Simulation summary

hydroxylated wurtzite ZnO(0001), with 5.6 bridging OH per nm², surface Zn atom (bonded to 4 O; 1.3 Å below the adsorbate-free surface's top heavy atom; one of 2 alike) beside intact adsorbed NH3, coverage 0.92 per nm²; PBEsol ΔSCF on r2SCAN+rVV10 geometries (remark: the slab has an unscreened polarization field; the slab's own field lowers the top's lines by roughly 0.2 eV against the substrate's; its calibration, in a metal, may not carry over; a bond of the surface opens); Zn 2p3/2 core-level binding energy (CLBE, from the surface's pre-adsorption vacuum level, aligned to one measured peak): 1024.44 eV